the H-doped (21$\bar{3}$1) twin boundary in hcp Ru (interstitial, 1.07 solute atoms/nm²) was studied in DFT (r2SCAN), where its shortest H-Ru distance equals 1.87 Å, its Bader charge of the H solute equals -0.21 e and its expansion normal to the boundary, relative to the clean one equals 0.02 Å.